Computed values

Task: estimate the DFT (r2SCAN) result for the (101) face of Ti-Pt compound Ti$_{3}$Pt$_{5}$ (#72) (outermost layer TiPt, subsurface TiPt$_{3}$).
Answer: isotropic part of the surface stress tensor (positive for tension) 3.2 N/m

Task: estimate the DFT (r2SCAN) result for a vacancy–F defect pair (V$_{\mathrm{Ga}}$–F$_{\mathrm{i}}$) in wurtzite GaN (#186) (remark: v_Ga–F_i(0) can rearrange into a lower defect; v_Ga–F_i can rearrange into a lower defect).
Answer: (0/+) CTL above the VBM 0.49 eV and (-/0) CTL above the VBM 1.08 eV

Task: estimate the r2SCAN with HSE06 band edges result for Li on Zn's site in ZnP2S6 (C2/c) (remark: further charges may be stable).
Answer: no. of unpaired electrons for defect charge 0 1 and no. of unpaired electrons for defect charge -1 0.00

Q: What does DFT (r2SCAN) give for the (101) surface of Mn3Co4Si (I4/mmm) (ending in half a plane of Mn over Co, Mn, Co and Si)?
A: The specific surface energy is 2.6 J/m2.